{"formula": "monoclinic Ta₂O₅(100) with a cubic NaCl(110) overlayer, lattice match 2", "xc": "r²SCAN+rVV10 with HSE06 band edges", "valence offset (film less substrate) [eV]": 0.346, "conduction offset (film less substrate) [eV]": 2.34}
{"formula": "Mn₃Co₄Ga", "sg": "I4/mmm, tetragonal", "xc": "DFT (r2SCAN)", "magnetic moment [μB per atom]": 1.52}
{"formula": "Pmmn Cu3Sn(100) on P42/mnm MgF2(101)", "xc": "r²SCAN+rVV10", "shortest distance across [Å]": 2.33, "interface dipole [eV]": 0.512}
{"formula": "orthorhombic CsS(101) on a cubic Si(100) substrate, lattice match 2", "xc": "r²SCAN+rVV10", "work of separation [J/m²]": 1.44, "shortest distance across [Å]": 2.10, "interface dipole [eV]": -3.03}